{"compound": "first intermediate in the cleavage of the Ta–O bond of the Ta₂O₅ cluster model TaO(OH)₂-OTaO(OH)₂ by HF₂⁻ in water", "system": "4 further explicit waters, etchant at 1 mol/L, a path on which the metal first binds the new group; at this point: with the bond whole and a new group other than water on the metal", "method": "ωB97M-V/SMD//B3LYP-D4", "Ta-O Wiberg bond order (bond to the leaving group)": 0.85, "IAO charge on the central Ta atom [e]": 2.01, "leaving-oxygen IAO charge [e]": -0.81, "Wiberg bond order of the new Ta–F bond": 0.58}
{"compound": "first intermediate along the pathway for aqueous Ta–O cleavage by H₃PO₄ in Ta₂O₅ modeled as the TaO(OH)₂-OTaO(OH)₂ cluster", "system": "2 further explicit waters, etchant at 1 mol/L, a path on which the metal first binds the new group; at this point: with the bond whole and a new group other than water on the metal", "method": "ωB97M-V/SMD//B3LYP-D4", "Ta-O Wiberg bond order (bond to the leaving group)": 0.60, "IAO charge on the central Ta atom [e]": 1.98, "leaving-oxygen IAO charge [e]": -0.79}
{"compound": "3rd TS for Ta-O cleavage with HF₂⁻(aq) as the etching species and the TaO(OH)₂-OTaO(OH)₂ cluster standing in for Ta₂O₅", "system": "4 further explicit waters, etchant at 1 mol/L, a path on which the metal first binds the new group; at this point: 2 H transfers", "method": "ωB97M-V/SMD//B3LYP-D4", "Ta-O Wiberg bond order (bond to the leaving group)": 0.67, "IAO charge on the central Ta atom [e]": 1.96, "leaving-oxygen IAO charge [e]": -0.85}